Simulation summary

| Compound | Symmetry | Case | measured | Theory | Remark | Result |
|---|---|---|---|---|---|---|
| strontium azide (Sr(N3)2) | Fddd | - | density 2.73 g/cm³ | r²SCAN | - | crystallographic density Dx 2.73 g/cm³; energy relative to the most stable decomposition products 60 meV per atom; cohesion energy 4.59 eV/atom |
| magnesium niobate (MgNb2O6) | Pnma | - | - | G0W0@r²SCAN (with r²SCAN's spin-orbit coupling added) | - | calculated lowest direct energy gap at the G0W0 level including spin–orbit interaction 4.85 eV; calculated difference between the direct and fundamental band gaps (G0W0+SOC) 0.02 eV |
| PrCu2Sn2 | P4/nmm | wavelength: 500, thickness: 10 | - | r²SCAN | - | smallest eigenvalue of the plasma frequency tensor 3.75 eV; plasma frequency anisotropy ωp,mid/ωp,max along the principal axes 1; reflectance R at λ = 500 nm 56 %; −ε′/ε″ (500 nm) 0.16; CIE 1976 lightness (L*) 79; color coordinate a* -1 |
| LiSnTe2 | C2/c | - | - | r²SCAN | - | calculated E_gap 0.00 eV |
| Ba6Y2Fe4O15 | P2/c | - | - | r²SCAN+U | without scattering by spins | average lattice thermal conductivity of the isotopically pure crystal at room temperature (BTE, r2SCAN+U) 1.43 W m-1 K-1 |
| ZnIrF6 | R-3 | - | - | r²SCAN | the magnetic order is undecided | net magnetization 0.12 μB per atom |
| SnGe3Te4 | R3m | - | - | Boltzmann equation in r²SCAN+rVV10 | - | r2SCAN BTE coherent share of κ_lat at room temperature 7.67 %; lattice thermal conductivity anisotropy κ_max/κ_min at room temperature (dispersion-corrected r2SCAN) 1.23; smallest principal value of the lattice thermal conductivity tensor at room temperature from r²SCAN with van der Waals interactions 2.03 W m-1 K-1; mean relative phonon linewidth at room temperature (dispersion-corrected r2SCAN) 2.1 %; average κL at room temperature (BTE, r2SCAN) 2.35 W m-1 K-1 |
| Sr2P2Se6 | P21/c | - | - | r²SCAN+rVV10 | - | lattice thermal conductivity along the a axis at room temperature from the Boltzmann transport equation with r2SCAN 1.28 W m-1 K-1; κph(300 K) parallel to b from the Peierls–Boltzmann equation at the r²SCAN level 1.23 W m-1 K-1; κL,c(300 K) from DFT (r2SCAN) + phonon BTE 1.57 W m-1 K-1; phonon mean free path at 50% cumulative lattice thermal conductivity at room temperature (BTE, r2SCAN) 28.7 nm; directionally averaged lattice thermal conductivity κl at room temperature for a monoisotopic composition (Peierls–Boltzmann equation, r2SCAN) 1.34 W m-1 K-1; proportion of heat-carrying phonon scattering due to four-phonon interactions in an r2SCAN BTE calculation at room temperature 6.8 % |
| Ni4InSb | P-6m2 | - | - | r²SCAN+rVV10, for the best-conducting or the mean polarisation | above a zero of ε1 at 2.35 eV that is too damped to count | lowest plasmon energy (best-conducting or mean polarization) 14.53 eV |
| A15-type V3Ge | - | - | - | r²SCAN | - | root-mean-square Fermi speed ⟨v_F²⟩^(1/2) 2.22 10⁵ m/s; plasma frequency for light polarized along a 3.52 eV; plasma energy along the b direction 3.52 eV; plasma energy along the c direction 3.52 eV |
| Mg3ZnS4 | P-43m | - | - | DD-RSH-CAM with spin-orbit coupling | - | calculated energy by which the lowest direct gap exceeds the band gap with the DD-RSH-CAM functional 0.00 eV |
| Mg3ZnTe4 | I-42m | - | - | HSE | - | cell volume per atom 32.6 Å^3/atom |
| VCoP | Pnma | (101) surface | - | r²SCAN | - | surface formation energy 2.50 J m⁻² |
| Ca5ZnO6 | C2/m | - | - | DD-r²SCANH with spin-orbit coupling | - | difference between the lowest direct and fundamental band gaps (E_dir − Eg) in DD-r2SCANH 0.00 eV |
| YNb2O6 | C2/m | (10-1) surface plane | - | r²SCAN+rVV10 | - | ionisation energy 3.33 eV |
| RaTi2O5 | C2 | (110) surface | - | r²SCAN | - | surface formation energy 0.77 J m⁻² |
| LiSrBi | Pnma | carriers: both | - | HSE06 with spin-orbit coupling where it matters, averaged at 300 K, over all directions | - | average hole effective mass (HSE06) 0.197 m_0 |
| CaCu2 | Fd-3m | - | - | r²SCAN | - | crystallographic density Dx 5.39 g/cm³; energy relative to the most stable decomposition products 52 meV per atom; cohesion energy 3.35 eV/atom; density of states at the Fermi energy 0.61 per eV per atom |
| LuTiO3F | P21/c | spin polarization neglected | - | r²SCAN | - | cell volume per atom 11.4 Å^3/atom |
| KLiSn | I4/mmm | - | - | derived from Eliashberg theory (on r²SCAN's linear response, with PBEsol's spin-orbit correction) | - | Bc(0 K) 0 mT |
| Cu2GeTeS2 | Imm2 | - | - | HSE | - | cell volume per atom 21.2 Å^3/atom |
| Cr2O3 | R-3c | - | - | r²SCAN+U | - | phonon mean free path at 50% cumulative lattice thermal conductivity at room temperature (BTE, r2SCAN+U) 120.9 nm; r2SCAN+U BTE 4ph share of heat-carrying phonon scattering at room temperature 1.9 % |
| defect chalcopyrite zinc indium selenide | - | - | - | r²SCAN+rVV10 | without LO-TO splitting | highest optical phonon frequency at Γ 220 cm^-1 |
| Sc6FeAs2 | P-62m | - | - | r²SCAN+rVV10 | - | plasma frequency anisotropy ωp,mid/ωp,max along the principal axes 0.82; flat-surface absorptance averaged over the solar spectrum 51 %; luminous transmittance in daylight (10 nm film) 35 %; −ε′/ε″ (633 nm) 0.00; reflectance R at λ = 633 nm 46 %; polarization-dependent reflectance difference (633 nm) 3 points |